First-principles data

We ran PBEsol on CaMgAl2O5 in Cm, #8 and found that its mean atomic volume is 10.6 A^3/atom.
When Cs2FeBrF6 in I4/mmm, #139 is calculated with HSE06, the mean atomic volume is 20.7 A^3/atom.
We ran SOGGA on YHfIr2 in P4/mmm and found that its wavenumber of the lowest-lying optical phonon at the Brillouin zone centre (negative if imaginary) is 89.15 cm⁻¹.
When CoPdAu2In in P3m1, #156 is calculated with AM05, the net magnetic moment μ is 0.00 μB/atom.
When MnCo3Al2 in P-3m1, #164 (+1.5% uniaxial strain along [0001]) is calculated with AM05, the DOS within ~0.4 eV of EF is 0.659 states/eV per atom, the electron spin polarization in an energy window around EF is 52.93 % and the largest single-site spin moment (m_max) is 2.578 Bohr magnetons.
We ran BEEF-vdW on KAgPbSe2 in P2/c and found that its electron band mass is 0.59 m₀.
When Tl3AsS3 in R3m (+1.6% biaxial strain in the (0001) plane, other dimensions held) is calculated with vdW-DF-cx, the strain energy per atom is 2.544 meV atom⁻¹ and the mean in-plane normal stress in the tension-positive convention is 0.916 GPa.
We ran r²SCAN on Ru3Co2Rh3 in Pmm2 (+3% shear strain between [010] and [001]) and found that its average nearest-neighbor distance is 2.574 Å, its minimum first-shell coordination distance d_min of Co is 2.555 Å and its longest Co–neighbour distance in the first coordination sphere is 2.699 Å.
When UGeS in I4/mmm, #139 is calculated with HSE06 (remark: doubtful), the wavenumber of the lowest-lying optical phonon at the Brillouin zone centre (negative if imaginary) is 77.99 cm⁻¹.
We ran PET-OMat-S (machine-learned potential) on Zr4RhMn in I422, #97 and found that its single-crystal elastic constant C44 is 11.69 GPa, its Voigt-Reuss-Hill Poisson ratio ν_VRH is 0.451, its longitudinal sound velocity vl (polycrystalline) is 4.179 km/s, its aggregate shear-wave velocity VS is 1.251 km/s and its Debye temperature derived from elastic moduli is 157.4 K.
When HfNbCS in P63mc, #186 is calculated with r²SCAN-L (remark: doubtful: it includes the strain energy of another functional's geometry), the relative energy vs. P-6m2 ordering is 0.028 meV atom⁻¹.
We ran HSE06 on magnesium monoxide in Fm-3m, #225 and found that its theoretical electronic band gap is 6.19 eV. In the lab, MgO (Fm-3m) shows a band gap of 7.8 eV (magnesia).
We ran SevenNet-l3i5 (machine-learned potential) on Cd6Cu in R-3, #148 and found that its G_VRH is 6.38 GPa, its Young's modulus (Voigt–Reuss–Hill average) is 18.32 GPa, its single-crystal elastic constant C11 is 81.13 GPa, its single-crystal elastic constant C12 is 58.47 GPa, its single-crystal elastic constant C13 is 41.71 GPa and its single-crystal elastic constant C33 is 40.93 GPa.
When CdMg3O4 in R-3m, #166 is calculated with r²SCAN, the ρ is 5.067 g/cc, the average nearest-neighbor distance is 2.141 Å, the cell length a is 3.049 Å, the lattice parameter c is 30.45 Å and the average Mg-site bond length (6 nearest neighbors) is 2.121 Å.
When NiAuAg3In in P-6m2, #187 is calculated with TM, the DOS within ~0.2 eV of EF is 0.403 states/eV per atom.
We ran SevenNet-0 (machine-learned potential) on VFe2C in Pna21, #33 (-2.25% uniaxial strain along [100]) and found that its strain energy per atom is 2.820 meV atom⁻¹ and its tension-positive uniaxial stress is -4.084 GPa.